Simulation summary

Crystal; Symmetry; System; measured; Functional; Remark; Result
ordered Mg0.25Zn0.25Cd0.5O; Amm2, #38; -; -; SCAN; -; "hole mass (harmonic mean over directions) 0.523 m_e; energy of mixing from MgZn3O4 and MgCd3O4 in the Amm2 structure -0.436 meV/atom"
ordered AlP0.2As0.6Sb0.2; Cm, #8; -; -; DFT (PBEsol); -; "hole mass (harmonic mean over directions) 0.338 m_e; shear modulus (Hill average) 37.90 GPa; Young's modulus (Hill average) 96.35 GPa; Poisson's ratio (Hill average) 0.271; Vickers hardness (empirical estimate) 5.722 GPa"
epsilon-indium monoselenide; -; 2D slab, 2 layers; -; PBE+D3(BJ); doubtful; hole mass (harmonic mean over directions) 2.265 m_e
ordered Cs0.5K1.5Se0.5S2.5; Cm, #8; -; -; DFT (PBEsol); -; "hole mass (harmonic mean over directions) 2.189 m_e; energy of mixing from CsK3Se6 and CsK3S6 in the Cm structure -1.332 meV/atom"
GaVC2; P63mc; -; -; DFT-LDA; -; hole mass (harmonic mean over directions) 0.698 m_e
ZnSe (zinc selenide); -; -; hole mass 0.6 m_e (zincblende); WC; -; hole mass (harmonic mean over directions) 0.210 m_e
Y2ScInAlN5; Imm2; -; -; r2SCAN meta-GGA; -; hole mass (harmonic mean over directions) 0.476 m_e
F6KTiTl; P3m1, #156; -; -; r2SCAN meta-GGA; doubtful; hole mass (harmonic mean over directions) 2.117 m_e
ZrAsBr; P3m1; sheet, 2 layers; -; DFT-LDA; doubtful; hole mass (harmonic mean over directions) 0.824 m_e
CdZrO3 (cadmium zirconate); R3c, #161; -; -; DFT (PBEsol); -; hole mass (harmonic mean over directions) 2.267 m_e
Bi3SbSe3Te3; Pm, #6; -; -; PBE+D3(BJ); -; hole mass (harmonic mean over directions) 0.117 m_e
WMoSe3Te; Pmn21; sheet, 2 layers; -; PBE+D3(BJ); doubtful; hole mass (harmonic mean over directions) 0.612 m_e
GaLaO6Sc2; R3, #146; -; -; DFT (PBE); -; hole mass (harmonic mean over directions) 1.782 m_e
MgAl2S4 (magnesium thioaluminate); R-3m, #166; 2D slab, 1 layer; -; PBE+D3(BJ); -; hole mass (harmonic mean over directions) 0.663 m_e
elpasolite cesium silver antimony chloride; -; -; -; DFT (PBE); -; hole mass (harmonic mean over directions) 0.378 m_e
KLaO6Ti2; I-42m, #121; -; -; DFT (PBEsol); doubtful; hole mass (harmonic mean over directions) 1.200 m_e
GeSb2Se4; R3m, #160; -; -; AM05; doubtful: the gap is so narrow that the bands may be inverted; hole mass (harmonic mean over directions) 0.142 m_e
ordered TiSi0.5Ge0.5N2O; P1, #1; -; -; DFT (PBEsol); doubtful; "hole mass (harmonic mean over directions) 1.775 m_e; highest zone-centre vibration of the computed cell 943.0 cm⁻¹"
Al5As2GaP4; Pm, #6; -; -; DFT (PBE); -; "hole mass (harmonic mean over directions) 0.286 m_e; energy of mixing from GaAl5As6 and GaAl5P6 in the Pmm2 structure 5.537 meV/atom"
AlInO3; R32, #155; -; -; DFT (PBEsol); doubtful; hole mass (harmonic mean over directions) 1.714 m_e
Na2LiN3C3O3; Cm; -; -; PW91; -; hole mass (harmonic mean over directions) 2.564 m_e
ordered W0.5Mo0.5Te2; C2/m, #12; -; -; GLLB-SC; doubtful; hole mass (harmonic mean over directions) 0.582 m_e
Sc2Ga3AlN6; Cm; -; -; AM05; -; hole mass (harmonic mean over directions) 0.747 m_e
ordered Sr0.5Ca1.5ZnWO6; P1, #1; -; -; vdW-DF-C09; doubtful; hole mass (harmonic mean over directions) 0.848 m_e
GeHfN8Si4; I-4, #82; -; -; DFT (PBEsol); doubtful; hole mass (harmonic mean over directions) 2.198 m_e
Ge3Si8Sn; P1, #1; -; -; DFT (PBEsol); -; "hole mass (harmonic mean over directions) 0.166 m_e; highest zone-centre vibration of the computed cell 501.6 cm⁻¹; energy of mixing from GeSi2 and SnSi2 in the C2/m structure 8.344 meV/atom"
H4K2Na2S3Se; Cm, #8; -; -; r2SCAN meta-GGA; -; "hole mass (harmonic mean over directions) 0.959 m_e; energy of mixing from KNaH2S2 and KNaH2Se2 in the Pm structure -1.068 meV/atom"
Mg6O12SeTe; R-3, #148; -; -; DFT (PBEsol); doubtful; hole mass (harmonic mean over directions) 4.446 m_e
SnS2; Fdd2; -; -; DFT (PBEsol); -; hole mass (harmonic mean over directions) 0.549 m_e
ordered GeS0.5Se0.5; Pm, #6; -; -; DFT-LDA; -; hole mass (harmonic mean over directions) 0.452 m_e
BaIn2O5Sr; Cm, #8; -; -; DFT (PBE); doubtful; hole mass (harmonic mean over directions) 0.796 m_e
ordered TlInI0.25Cl0.75Br; I4mm, #107; -; -; DFT-LDA; -; hole mass (harmonic mean over directions) 0.240 m_e